Hf-Zr-Ag compound HfZrAg2 [P4mm] by r²SCAN -> resistivity at 300 K 16.8 μΩ cm
Sr-Mg-Ag compound Sr4MgAg [P4/mmm], cell parameters taken from Ca4MgAg by PBEsol -> resistivity at 300 K 28.8 μΩ cm
Mo-Ru-Al compound Mo2RuAl3 [P63/mmc], cell parameters taken from Nb2RuAl3 by PBEsol -> resistivity at 300 K 80.5 μΩ cm
LaZr3 [P4/mmm] by PBEsol -> resistivity at 300 K 58.5 μΩ cm
Ti-Li-Al compound Ti2LiAl3 [Cmmm] by PBEsol -> resistivity at 300 K 17.3 μΩ cm
W-Ag-Ni compound WAgNi4 [F-43m] by PBEsol -> resistivity at 300 K 44.5 μΩ cm
barium copper silicide BaCu2Si [P63/mmc] by PBEsol -> resistivity at 300 K 22.8 μΩ cm
Rh-Pd compound RhPd [P-6m2] by PBEsol -> resistivity at 300 K 18.2 μΩ cm
vanadium carbide V3C [Cmcm] by PBEsol -> resistivity at 300 K 21.4 μΩ cm
Zr4RhGa [I422] by r²SCAN -> resistivity at 300 K 73.4 μΩ cm
molybdenum niobium nitride MoNb2N3 [Cm] by r²SCAN -> resistivity at 300 K 34.1 μΩ cm
InNTi2 MAX phase by PBEsol -> resistivity at 300 K 32.2 μΩ cm
WRuNi2 [P4/mmm] by PBEsol -> resistivity at 300 K 19.6 μΩ cm
CaYRh2 [Fm-3m], on the lattice of CaYPt2 by PBEsol -> resistivity at 300 K 4.4 μΩ cm
Sc-Rh-Zn-Au compound ScRhZnAu [Pmmm] by r²SCAN -> resistivity at 300 K 14.3 μΩ cm
Y-Li-Cu compound Y3LiCu2 [P4/mmm], cell parameters taken from Y3PdCu2 by r²SCAN -> resistivity at 300 K 26.3 μΩ cm
Zr-Au compound Zr4Au [I4/mmm] by r²SCAN -> resistivity at 300 K 71.1 μΩ cm
HfNbN [Pmn21] by PBEsol -> resistivity at 300 K 36.4 μΩ cm
Ru2RhNiAl4 [Pmm2], -2% uniaxial strain along [100] by r²SCAN -> resistivity at 300 K 5.0 μΩ cm
lithium telluride Li3Te [Pm-3m] by r²SCAN -> resistivity at 300 K 16.0 μΩ cm
barium lanthanum hafnium oxide BaLaHf2O5 [P4/mmm] by r²SCAN -> resistivity at 300 K 84.7 μΩ cm
As3Sc4Se [Cmmm] by PBEsol -> resistivity at 300 K 16.2 μΩ cm
BaAgInGa2 [Imm2] by r²SCAN -> resistivity at 300 K 20.3 μΩ cm
Nb5VCN5 [P3m1] by PBEsol -> resistivity at 300 K 24.3 μΩ cm
Pt-Cu compound PtCu5 [P-62m] by PBEsol -> resistivity at 300 K 3.7 μΩ cm
Y-Ni-Cu compound YNi2Cu4 [I4/mmm] by PBEsol -> resistivity at 300 K 12.5 μΩ cm
platinum palladium telluride PtPdTe4 [P-3m1] by r²SCAN -> resistivity at 300 K 27.6 μΩ cm
Ru-Ir-Ni-Al compound Ru2IrNi2Al5 [P4mm], -3% [100] uniaxial strain by PBEsol -> resistivity at 300 K 12.2 μΩ cm
C2InNb4Se [P-6m2] by r²SCAN -> resistivity at 300 K 31.6 μΩ cm
Nb-Ru-Al compound NbRu5Al4 [P4/mmm] by PBEsol -> resistivity at 300 K 13.1 μΩ cm
Mg-Pt-Ag-In compound MgPtAgIn [F-43m], cell parameters taken from MgPtCuIn by r²SCAN (remark: doubtful: two programs disagree under PBEsol) -> resistivity at 300 K 5.3 μΩ cm
tungsten gallium silicide W2GaSi3 [P4mm] by PBEsol -> resistivity at 300 K 20.8 μΩ cm